Computed values

r2SCAN run on Bi2LaGaO6 (R3) finished: cell volume per atom = 15 Å^3/atom